First-principles data

When the (101) surface of PuWC2 (Pnma) (ending in Pu over C) is calculated with DFT (r2SCAN), the vacuum work function is 2.22 eV.

When the (101̄1) face of V₃Cr₃Ga₂ (R32) (outermost layer a half-occupied layer of Cr, subsurface VCrGa) is calculated with DFT (r2SCAN), the vacuum work function is 4.13 eV.

We ran DFT (r2SCAN) on the (100) face of BaCuSi (P2₁3) (outermost layer Si, subsurface Ba) and found that its vacuum work function is 3.04 eV.

We ran DFT (r2SCAN) on the (101) face of Sc₄BBi₂ (I4/mmm) (outermost layer Sc, subsurface ScB) and found that its vacuum work function is 3.42 eV.

When the (101) surface of CaCo2GeSi (I4mm) (ending in half a plane of Ca over Co) is calculated with DFT (r2SCAN), the vacuum work function is 2.84 eV.

When the (101) face of Ba₃Ga₃Si (Imm2) (outermost layer Ba, subsurface Si) is calculated with DFT (r2SCAN), the vacuum work function is 2.44 eV.

We ran DFT (r2SCAN) on the (100) surface of La5Ir4Sn10 (P4/mbm) (ending in Sn over La) and found that its vacuum work function is 4.06 eV.

When the (101) surface of NdCoGe3 (I4mm) (ending in half a plane of Nd over Ge) is calculated with DFT (r2SCAN), the vacuum work function is 3.22 eV.

When the (100) face of Fe₂AuAl₃ (P4/mmm) (outermost layer 3 Al, subsurface Fe₂Au) is calculated with DFT (r2SCAN), the vacuum work function is 3.61 eV.

We ran DFT (r2SCAN) on the (101) face of brownmillerite Ca₂MnAlO₅ (outermost layer Ca, subsurface O) and found that its vacuum work function is 2.35 eV.

We ran DFT (r2SCAN) on the (103) face of HoRh₂Ge₂ (I4/mmm) (outermost layer Rh, subsurface Ge) and found that its vacuum work function is 4.39 eV.

When the (211) surface of La3Te4 (I-43d) (ending in half a plane of Te over Te and La) is calculated with r2SCAN+rVV10, the vacuum work function is 3.63 eV.

We ran DFT (r2SCAN) on the (010) face of Ca₂Al₃Si₄ (Cmc2₁) (outermost layer 2 Si, subsurface Al) and found that its vacuum work function is 4.07 eV.

We ran DFT (r2SCAN) on the (110) face of V₃Sn (Pm3̄n) (outermost layer a half-occupied layer of V, subsurface V) and found that its vacuum work function is 4.07 eV.

We ran r2SCAN+rVV10 on the (001) face of BaBi₂ (P2₁/m) (outermost layer Bi, subsurface Ba) and found that its vacuum work function is 3.20 eV.

We ran DFT (r2SCAN) on the (100) face of Sc₃RuGa₂ (P4/mmm) (outermost layer 3 Sc, subsurface RuGa₂) and found that its vacuum work function is 3.44 eV.